- CaLa, thin film exposing the (110) face, t_film ≈ 10 Å, surface ∥ parent {100}_cubic, outermost Ca → Li: r²SCAN electronic density of states near the Fermi level (within about 0.2 eV) 1.204 states/eV per atom
- YSc₂Cu(110) surface (space group #63), film thickness 8.5 Å: GGA-PBEsol electronic density of states near the Fermi level (within about 0.2 eV) 1.425 states/eV per atom